{"compound": "MnFe₈Co₃Pt₄", "space_group": "P4mm, #99", "method": "hybrid DFT (HSE06)", "density of states within about 0.4 eV of the Fermi level [states/eV per atom]": 0.308, "spin polarisation near the Fermi level [%]": -38.41, "largest spin moment on one atom [μB]": 3.440}
{"compound": "LaAg₅Se₄", "space_group": "C2/m, #12", "system": "+0.8% biaxial strain in the (100) plane", "method": "DFT (r2SCAN)", "lattice constant a [Å]": 8.562, "lattice constant b [Å]": 14.50, "lattice constant c [Å]": 4.438, "density [g/cm³]": 6.668, "mean distance to the nearest neighbour [Å]": 2.686, "shortest distance from La to its first shell of neighbours [Å]": 3.011}
{"compound": "K₄Cu₂PSb", "space_group": "Amm2, #38", "method": "hybrid DFT (HSE06)", "volume [Å³ per atom]": 30.0}
{"compound": "La₃Cu₂Sn₄", "space_group": "C2/m, #12", "method": "r²SCAN+rVV10", "density of states within about 0.2 eV of the Fermi level [states/eV per atom]": 0.419}
{"compound": "Nb2S3Te", "system": "sheet, -0.8% uniaxial strain along a shortest lattice vector", "method": "DFT (PBEsol)", "remark": "doubtful", "work function [eV]": 5.74}
{"compound": "Pd₃Au₈", "space_group": "C2/m, #12", "method": "EAM (force field)", "remark": "without LO-TO splitting", "highest zone-center phonon [cm⁻¹]": 147}
{"compound": "Y₂Ag₆Al", "space_group": "C2/m, #12", "method": "DFT (PBEsol)", "density of states within about 0.2 eV of the Fermi level [states/eV per atom]": 0.477}
{"compound": "Sr3Ca5Ni2S12", "space_group": "R32", "system": "-1.6% biaxial strain in the (11-20) plane", "method": "DFT (PBEsol)", "energy relative to the unstrained cell [meV/atom]": 3.511, "mean in-plane stress, positive in tension [GPa]": -1.596}